Simulation summary

[r²SCAN+rVV10] P42/mnm TaO2(100) on Cmc21 Si2N2O(010) (remark: this method failed a lab check: work of separation): interface separation energy = 3.04 J/m²
[r²SCAN+rVV10] I4/mmm TiAl3(112) on Fm-3m SrO(100) (remark: this method failed a lab check: work of separation): interface separation energy = 1.13 J/m²
[r²SCAN+rVV10] Pt (100) [Fm-3m] on a TiAl (001) [P4/mmm] substrate, coincidence cell 2: interface separation energy = 7.52 J/m², shortest interfacial contact distance = 2.69 Å, work function difference (Pt minus TiAl) = 1.12 eV
[r²SCAN+rVV10] RuS2 (100) [Pa-3] on a SrTiO3 (110) [Pm-3m] substrate, coincidence cell 2: interface separation energy = 1.12 J/m², shortest interfacial contact distance = 2.10 Å, interfacial dipole = 0.935 eV
[r²SCAN+rVV10] NaCl (100) [Fm-3m] on a Ca3WO6 (001) [P21/c] substrate: interface separation energy = 0.972 J/m², shortest interfacial contact distance = 2.25 Å, interfacial dipole = 0.517 eV
[r²SCAN+rVV10] SrMg2N2 (0001) [P-3m1] on a CuGaS2 (101) [I-42d] substrate: interface separation energy = 1.09 J/m², shortest interfacial contact distance = 1.84 Å, interfacial dipole = -2.09 eV
[r²SCAN+rVV10] NbSe2 (0001) [P63/mmc] on a TiC (100) [Fm-3m] substrate: interface separation energy = 0.817 J/m², shortest interfacial contact distance = 2.79 Å, work function difference (NbSe2 minus TiC) = 1.19 eV
[r²SCAN+rVV10] YScO3 (110) [Pnma] on a FeP2 (001) [Pnnm] substrate, coincidence cell 2: interface separation energy = 1.75 J/m², shortest interfacial contact distance = 1.67 Å, interfacial dipole = -0.919 eV
[r²SCAN+rVV10] Ni2Si (001) [Pnma] on a K3OI (100) [Pm-3m] substrate (remark: this method failed a lab check: work of separation): interface separation energy = 1.99 J/m²
[r²SCAN+rVV10] Pnma TiSi(210) on Fm-3m Au(111), fit 3: interface separation energy = 2.40 J/m², shortest interfacial contact distance = 2.37 Å, work function difference (TiSi minus Au) = -0.758 eV
[r²SCAN+rVV10] Pt (111) [Fm-3m] on a NbAu2 (10-10) [P6/mmm] substrate: interface separation energy = 5.45 J/m², shortest interfacial contact distance = 2.68 Å, work function difference (Pt minus NbAu2) = 1.80 eV
[r²SCAN+rVV10] CaMg2N2 (0001) [P-3m1] on a Nb2O5 (001) [C2/c] substrate: interface separation energy = 1.38 J/m², shortest interfacial contact distance = 1.85 Å, interfacial dipole = -2.01 eV
[r²SCAN+rVV10] InP (111)A [F-43m] on a CaCd2P2 (0001) [P-3m1] substrate, coincidence cell 2: interface separation energy = 1.13 J/m², shortest interfacial contact distance = 2.56 Å, interfacial dipole = 0.648 eV
[r²SCAN+rVV10] Au (111) [Fm-3m] on a Ni2In3 (0001) [P-3m1] substrate: interface separation energy = 2.11 J/m², shortest interfacial contact distance = 2.62 Å, work function difference (Au minus Ni2In3) = 0.802 eV
[r²SCAN+rVV10] Fd-3m Si(111) on Fm-3m BaF2(111): interface separation energy = 1.06 J/m², shortest interfacial contact distance = 1.74 Å, interfacial dipole = 2.55 eV
[r²SCAN+rVV10] Fm-3m Au(100) on Fm-3m SnTe(100), fit 4 (remark: this method failed a lab check: work of separation): interface separation energy = 1.28 J/m²
[r²SCAN+rVV10] Pna21 CdP2(100) on I-42m Cu2CdSnS4(103): interface separation energy = 0.741 J/m², shortest interfacial contact distance = 2.16 Å, interfacial dipole = -0.807 eV
[r²SCAN+rVV10] In (001) [I4/mmm] on a WP2 (010) [Cmc21] substrate: interface separation energy = 1.42 J/m², shortest interfacial contact distance = 2.77 Å, work function difference (In minus WP2) = -1.14 eV
[r²SCAN+rVV10] Cmmm Nb5B6(010) on P21/c La2SiO5(010), fit 2 (remark: this method failed a lab check: work of separation): interface separation energy = 1.45 J/m²
[r²SCAN+rVV10] Hf5Ge3 (10-10) [P63/mcm] on a Li (110) [Im-3m] substrate: interface separation energy = 1.90 J/m², shortest interfacial contact distance = 2.55 Å, work function difference (Hf5Ge3 minus Li) = 1.24 eV
[r²SCAN+rVV10] P42/nmc ZrO2(001) on P-31m CaSb2O6(10-12): interface separation energy = 1.50 J/m², shortest interfacial contact distance = 1.91 Å, interfacial dipole = 0.364 eV
[r²SCAN+rVV10] NiPS3 (001) [C2/m] on a ZnO (11-20) [P63mc] substrate: interface separation energy = 0.364 J/m², shortest interfacial contact distance = 2.97 Å, interfacial dipole = -0.429 eV
[r²SCAN+rVV10] VN (100) [Fm-3m] on a MgAl2C2 (10-11) [P-3m1] substrate, coincidence cell 3 (remark: this method failed a lab check: work of separation): interface separation energy = 1.46 J/m²
[r²SCAN+rVV10] TiAl (101)/YF3 (010) interface (remark: this method failed a lab check: a work of adhesion's change between two substrates): work of interfacial separation per unit area = 0.500 J/m², metal–substrate work of adhesion W_a (not exceeding 2σ_metal) = 0.503 J/m², wetting angle = 139 °
[r²SCAN+rVV10] Sn (100)/anatase-structured TiO2 (101) interface (remark: this method failed a lab check: a work of adhesion's change between two substrates): work of interfacial separation per unit area = 0.440 J/m², metal–substrate work of adhesion W_a (not exceeding 2σ_metal) = 0.442 J/m², wetting angle = 105 °
[r²SCAN+rVV10] BN (0001) [P63/mmc] on a Ba2SnO4 (001) [I4/mmm] substrate: interface separation energy = 0.408 J/m², shortest interfacial contact distance = 2.99 Å, interfacial dipole = 0.00134 eV
[r²SCAN+rVV10] Pt(001) on V2O5(001) (shcherbinaite structure) (remark: this method failed a lab check: a work of adhesion's change between two substrates): work of interfacial separation per unit area = 0.700 J/m², metal–substrate work of adhesion W_a (not exceeding 2σ_metal) = 0.698 J/m², wetting angle = 136 °
[r²SCAN+rVV10] Fd-3m Si(100) on Cmcm MgTi2O5(001): interface separation energy = 1.26 J/m², shortest interfacial contact distance = 1.68 Å, interfacial dipole = 0.823 eV
[r²SCAN+rVV10] Sr3As4 (010) [Fdd2] on a CaMg2Bi2 (01-11) [P-3m1] substrate, coincidence cell 2: interface separation energy = 0.439 J/m², shortest interfacial contact distance = 2.66 Å, interfacial dipole = -1.53 eV
[r²SCAN+rVV10] Ti2O (01-11) [P-3m1] on a CoSi2 (110) [Fm-3m] substrate: interface separation energy = 3.46 J/m², shortest interfacial contact distance = 2.34 Å, work function difference (Ti2O minus CoSi2) = -1.43 eV
[r²SCAN+rVV10] Im-3 IrAs3(110) on F-43m AlSb(110): interface separation energy = 1.69 J/m², shortest interfacial contact distance = 2.51 Å, interfacial dipole = -0.209 eV
[r²SCAN+rVV10] AgScO2 (0001) [R-3m] on a GaN (0001)A [P63mc] substrate: interface separation energy = 1.68 J/m², shortest interfacial contact distance = 2.02 Å, interfacial dipole = -1.47 eV